First-principles data

[PBE+rVV10L] yttrium diboride, (11-20) thin film, about 12 Å thick, with Lu for the outermost Y: E_vac − EF = 3.41 eV